Simulation summary

NaBaN [P2_13] by r2SCAN → bulk modulus 43 GPa
YMgScS4 [Imma] by r2SCAN → bulk modulus 70 GPa
CaSO4 [Pmn2_1] by r2SCAN+rVV10 → volumetric mass density 3.00 g/cc, formation energy ΔEcp relative to the most competing phases 32 meV/atom, crystal binding energy relative to isolated atoms 5.19 eV atom⁻¹; vs measured: CaSO4 (Cmcm): cohesive energy = 2887.8 kJ/mol (298 K, standard enthalpy of atomisation); CaSO4 (anhydrite, Cmcm): density = 2.97 g/cm³ (mineral specific gravity)
LiAs3O8 [Cmmm] by HSE06 → calculated E_gap 2.4 eV
CuZn2GaS4 [I-4], temperature: 300 by Boltzmann equation in PET-MAD, on a structure that the potential relaxed and DFT didn't → MLIP-BTE fraction of phonon thermal conductivity arising from intermode tunneling at 300 K 1.37 %, four-phonon scattering fraction for heat-carrying phonons at 300 K (BTE, MLIP) 19.9 %, thermal-conductivity-weighted median phonon mean free path at 300 K from the BTE with a machine-learning interatomic potential 223.6 nm, κ_lat (a axis, 300 K, MLIP-BTE) 10.96 W m-1 K-1, lattice thermal conductivity κb at 300 K from BTE calculations with an ML potential 10.96 W m-1 K-1, κL along c at 300 K (MLIP-BTE) 10.28 W m-1 K-1
Ni2Ir2Pt [I4/mmm] by r2SCAN → energy change from FM to the most stable non-FM ordering -13 meV per magnetic atom
Sr3Nb3Mo4S14F3 [P-6], compare: elements by LDA → DFT-LDA atomic volume 19.02 Å3/atom, LDA formation energy -1.728 eV atom⁻¹
Mg3Ta6O11 [P-3m1], temperature: 300 by r2SCAN → c-axis phonon thermal conductivity κph at T = 300 K (Boltzmann transport equation, r²SCAN meta-GGA) 14.10 W m-1 K-1
BaMgPt2O6 [Cmcm] by HSE06 → calculated E_gap 3.9 eV
TiNb3V7Mo [P3m1] by r2SCAN with the coupling to phonons → Sommerfeld constant from r2SCAN with any spin-orbit coupling correction included 35.56 mJ/(mol K²)
MgTa2Se4 [Pnnm] by r2SCAN → shear modulus 51 GPa, elastic modulus 127 GPa
WMoO6 [Pc] by r2SCAN+U → ion-clamped dielectric constant 5.30, lowest optic-mode frequency ω_opt,min 42 cm⁻¹, max. Gamma-point phonon frequency (incl. LO/TO splitting) 1050 cm⁻¹, refractive index for light polarised along the slowest principal axis 2.41, largest principal value of Z*(Mo) 8.55 e
α-HgS, temperature: 300 by r2SCAN+rVV10 → κL along the highest-κ direction at 300 K (r2SCAN, BTE) 1.50 W m-1 K-1, isotopically pure average lattice thermal conductivity at 300 K (r2SCAN, BTE) 1.16 W m-1 K-1, four-phonon scattering fraction for heat-carrying modes at 300 K from the Boltzmann transport equation with r2SCAN 22.2 %, phonon mean-free-path at a normalised accumulated thermal conductivity of 0.5 at 300 K (Peierls–Boltzmann equation, r²SCAN) 15.1 nm, r2SCAN phonon thermal conductivity in the a direction at 300 K from Boltzmann transport theory 0.97 W m-1 K-1, BTE-calculated b-direction phonon thermal conductivity κph at 300 K in r2SCAN 0.97 W m-1 K-1
Bi2O2Se [I4/mmm] by PBEsol, with HSE06's band energies → μp along the axis of maximum hole mobility, from full matrix elements 31 cm² V⁻¹ s⁻¹, absolute value of the Seebeck coefficient S at p = 10¹⁸ cm⁻³ (p-type, same model) 600 μV/K, hole DOS effective mass from the HSE06 band structure 3.44 m_e, density-of-states-mass-weighted hole mobility 130 cm² V⁻¹ s⁻¹, in-plane hole mobility (ab plane of a tetragonal, trigonal or hexagonal crystal) 31 cm² V⁻¹ s⁻¹
YMgPt2 [P4/mmm] by r2SCAN → bulk modulus 123 GPa
HgZnGeTe4 [I-4] by r2SCAN+rVV10 → shear modulus 16 GPa, elastic modulus 40 GPa